1. Si (Fd-3m), W replacing Si at the 90° Lomer dislocation, Burgers vector 1/2⟨110⟩, line along ⟨110⟩, glide plane (001), core structure: 5/7 ring, one defect per 15.4 Å of line: r²SCAN (remark: the crystal between the cell's cores is strongly sheared) W nearest-neighbour distance at the dislocation core (q = 0) 2.45 Å, net atomic charge of W at the dislocation core from Löwdin population analysis, charge state 0 0.32 e, Hirshfeld moment on the W atom at the dislocation core (q = 0) 1.19 Bohr magnetons, distance of the lowest-energy site from the dislocation core centre, charge state 0 6.1 Å, excess Voronoi volume, in the undecorated dislocation core, of the lowest-energy site for defect charge 0 -0.7 %
2. interstitial H in amorphous Al-Sn-Zn oxide (Al:Sn:Zn = 1:2:4): HSE06 (relaxed in HSE06) (remark: a learned potential made the glass; not checked against measurements; leaves out levels buried in the valence band; some of its traps are shallow in r2SCAN, and may ionise in a larger cell) spread (standard deviation) across sites of the occupied Kohn–Sham defect state for a hydroxyl next to two trapped electrons, charge state -1 0.44 eV
3. a-In-Zn-O (cation ratio In:Zn = 5:1), O atom (bonded to 4 In; to 3 In without the defect; 3.62 Å from the defect) at interstitial H (charge -1; as H on metal; nearest metals In at 1.7 Å, In at 2.5 Å, In at 3.1 Å, In at 3.3 Å and In at 3.4 Å): HSE06 on r2SCAN geometries (remark: such values missed their lab check; a learned potential made the glass; usually not the lowest form at this charge; includes a lasting rearrangement of the glass; the sign means little, as η is near 1) ¹⁷O NMR quadrupolar coupling parameter C_Q 3.84 MHz
4. reaction Rh(cod)(Cp)* → Rh(Cp)* + cod* on Rh(111) precovered with 7.6 O per nm², 1.57 nm² cell, cod: 1,5-cyclooctadiene: RPBE//rev-vdW-DF2 (remark: the layer has a lower arrangement that the search missed; the saddle has no imaginary mode on a rigid slab; the search may have missed a lower arrangement of the layer; DFT didn't follow the whole path) ETS − E(gas-phase reactant) 2.65 eV
5. hydroxylated (-111) surface of monoclinic HfO2 with 2.3 terminal and 2.3 bridging OH groups per nm², Cl atom (bonded to Hf of the surface) of reacted WCl6 (split into Cl5W (on Hf and O) and Cl (on Hf)), coverage 0.76 per nm²: r2SCAN+rVV10 (remark: other products may be lower) chlorine–hafnium bond distance to the surface 2.47 Å, height h above the top non-H atom of the adsorbate-free slab 0.9 Å
6. clean InP(001)-2×4 with mixed dimers, reaction H2Se(g) → SeH* + H* (dissociative adsorption; SeH goes to the In atom and H to the P atom) at the two atoms of one dimer (bare In and bare P), 2.77 nm² cell: transition-state theory on rev-vdW-DF2//r2SCAN+rVV10 (remark: r2SCAN+rVV10 missed its lab check on barriers) log10(r/s⁻¹) per free site from the gas at 1 Torr and 400 °C 4.5, log10(r/s⁻¹) per free site from the gas at 1 Torr and 550 °C 4.1, log10(r/s⁻¹) per free site from the gas at 1 Torr and 700 °C 3.8, log10(kf/s⁻¹) at 400 °C starting from the adsorbed pre-reaction complex 10.7, log10(kf/s⁻¹) at 550 °C starting from the adsorbed pre-reaction complex 10.9, log10(kf/s⁻¹) at 700 °C starting from the adsorbed pre-reaction complex 11.0
7. alpha-Al2O3 (R-3c), Mg on Al's site next to N on O's site, in its lowest form at each charge: HSE (remark: the supercell may bias an open shell's anisotropy; not checked against measurements) P_min (q = -1, EF at VBM), lowest principal value of the elastic dipole tensor Pij (P > 0 for expansion) 4.3 eV, second-largest principal value of the elastic dipole tensor Pij at q = -1 with the Fermi level at the valence band edge (positive sign for expansion) 14.8 eV, P_max(q = -1, EF = E_VBM), largest eigenvalue of the elastic dipole tensor (positive = expansion) 15.6 eV
8. the reaction CH3CH2CH2N(CH3)CH3* → CH3CHCH2N(CH3)CH3* + H* on Ni/Si-terminated NiSi(010) (axes b < a < c): rev-vdW-DF2 C–H distance in the transition state, breaking bond 1.59 Å, imaginary frequency of the transition state (magnitude, rigid slab) 713 cm^-1, q_ads(TS), net Bader charge -0.26 e, ΔE_ZPE‡ for the forward reaction -0.15 eV
9. one S atom on free-standing graphene with a single C vacancy whose 3 rim atoms are replaced by N, at the transition state for passing through: RPBE-D3(0) on r2SCAN+rVV10 geometries (remark: bonds of the sheet break open) net spin moment 0.91 Bohr magnetons
10. 4H-SiC (P63mc), Be on Si's site, 4H polytype, charge 0, spin 1, on the hexagonal site of Si, about Cs symmetry: DD-PBE0 on HSE06 geometries (remark: such values missed their lab check; not corrected for spin contamination) spin-spin dipolar zero-field splitting parameter D 1822 MHz, unsigned ZFS E value (electron spin dipolar term only) 311 MHz
11. amorphous In-Ga-Zn oxide (In:Ga:Zn = 10:1:1), O atom (bonded to 3 In and 1 Ga; 3.99 Å from the defect) at an O vacancy with one H 3.3 Å away (charge -1; as H on metal; the missing O was bonded to 2 Ga and 1 Zn; the metals nearest to the vacant site are Ga at 1.6 Å, In at 2.0 Å, Ga at 2.2 Å, Zn at 3.3 Å and In at 3.7 Å): r²SCAN (remark: not checked against measurements; a learned potential made the glass; it may ionize in a larger cell; metals trap two of the electrons, and in HSE06 such forms are almost never as stable as charge +1; includes a lasting rearrangement of the glass; without the cell's charged background, about 0.2 eV higher per unit of positive charge; with the core hole its sign may differ) initial-state O 1s core-level binding energy shift relative to the O average in the defect-free film 0.55 eV, ΔEB(O 1s, initial state) with respect to the same site in the defect-free cell 0.42 eV
12. MFM capacitor at V = 0 (film: Pca21 ZrO2 (001), both electrodes: W (110)), 8 cation planes thick, bcc W strained to fit the film, abrupt single-domain model, polarization counted from cubic fluorite, polarized from bottom to top, with one O moved from the film's outermost layer into the electrode at the bottom interface, one per 80 Å², neutral cell, planes counted from the interface that the polarization points away from: r2SCAN+rVV10 (remark: not checked against measurements) average atoms-in-molecules (AIM) charge per cation in cation layer 1 2.43 e, average atoms-in-molecules (AIM) charge per cation in cation layer 2 2.68 e, average atoms-in-molecules (AIM) charge per cation in cation layer 3 2.68 e, average atoms-in-molecules (AIM) charge per cation in cation layer 4 2.68 e, average atoms-in-molecules (AIM) charge per cation in cation layer 5 2.68 e, average atoms-in-molecules (AIM) charge per cation in cation layer 6 2.68 e